Simulation summary

Sr- and W-codoped o-Hf0.5Zr0.5O2 (Pca2₁), Sr at 6.25% and W at 6.25% of the cation sublattice, fully relaxed at zero stress, one Hf14Zr14Sr2W2O64 special quasirandom structure, uniform switching path that exchanges the polar and spacer layers by HSE06 on r²SCAN+rVV10 geometries => computed VBM–CBM gap (at the transition state) 4.02 eV
P42/nmc tetragonal Hf0.25Zr0.75O2, Mg on 3.12% of cation sites, compensating O vacancies on 1.56% of O sites, cell and ions relaxed to zero stress, single Zr24Hf7MgO63 SQS cell by HSE06 (remark: not checked against measurements) => computed VBM–CBM gap (counting any defect levels) 5.73 eV
Sc- and W-codoped o-Hf0.5Zr0.5O2 (Pca2₁), Sc at 12.5% and W at 6.25% of the cation sublattice, zero pressure, single Hf13Zr13Sc4W2O64 SQS realization, uniform (no nucleation or domain walls) switching via Pbcm with through-plane O displacement past the cations by HSE06 on r²SCAN+rVV10 geometries => computed VBM–CBM gap (at the transition state) 3.43 eV
α-In2Se3-structured AlGaSSe2 monolayer ordered Se-Al-S-Ga-Se from its bottom face, top-tetrahedral reversed form strained to the lattice of the bottom-tetrahedral polar form by r2SCAN (remark: not checked against measurements; the polar form is unstable) => computed VBM–CBM gap 1.76 eV
ZrSSe(Se-Zr-S)/GaSe in AbbA BaC stacking, ZrSSe on top and its atoms listed from the bottom, stacking sequence read from the bottom up, capital letters denote anions, lattice-matched by strain by optB86b-vdW (remark: not checked against measurements) => computed VBM–CBM gap 0.60 eV
rock-salt GaN co-doped with 25 at.% Zn and 25 at.% Ge (cation basis), cell and ions relaxed to zero stress, single Ga24Zn12Ge12N48 SQS cell by LDA (remark: the same calculation in HSE06 missed its lab check) => computed VBM–CBM gap (counting any defect levels) 0.18 eV
antipolar Pbca phase of Hf0.5Zr0.5O2 with Ho substituted on 18.8% of the cation sites and 4.69% of the O sites vacant for charge compensation, cell and ions relaxed to zero stress, single Hf13Zr13Ho6O61 SQS cell by HSE06 on r²SCAN+rVV10 geometries (remark: not checked against measurements; the antipolar phase is strongly distorted; a more distorted form of the stress-free antipolar phase is lower; 4f levels left out) => computed VBM–CBM gap (counting any defect levels) 5.37 eV
ZrSSe/ZrS2 heterobilayer (top/bottom) in AbC/AcB stacking, upper layer S-Zr-Se bottom to top, stacking sequence read from the bottom up, capital letters denote anions, lattice-matched by strain by rev-vdW-DF2 (remark: not checked against measurements) => computed VBM–CBM gap 0.50 eV
P42/nmc tetragonal ZrO2, Y on 12.5% of cation sites, compensating O vacancies on 3.12% of O sites, in-plane lattice fixed to the polar phase's (111) plane at +2% biaxial strain, most stable orientation of this phase, one Zr28Y4O62 special quasirandom structure by PBEsol (remark: not checked against measurements; the tetragonal cell is distorted, and is tetragonal only on average) => computed VBM–CBM gap (counting any defect levels) 3.83 eV
ZnS (wurtzite), Cd content 16.7% of cation sites, cell and ions relaxed to zero stress, single Zn40Cd8S48 SQS cell by PBEsol (remark: the same calculation in HSE06 missed its lab check) => computed VBM–CBM gap (counting any defect levels) 1.89 eV
Li-Hf co-doped h-BN-like GaN (2.08% Li, 4.17% Hf of cation sites), constrained to be planar, cell and ions relaxed to zero stress, single Ga45Hf2LiN48 SQS cell by r²SCAN+rVV10 (remark: the same calculation in HSE06 missed its lab check) => computed VBM–CBM gap (counting any defect levels) 1.79 eV
lutetium-doped ZrO2 in the polar Pca2_1 phase, Lu on 6.25% of cation sites with compensating V_O on 1.56% of O sites, (001) film, 0% biaxial strain, Zr30Lu2O63 SQS cell, homogeneous polarization switching with polar and spacer layers interchanged by HSE06 on r²SCAN+rVV10 geometries => computed VBM–CBM gap (at the transition state) 5.21 eV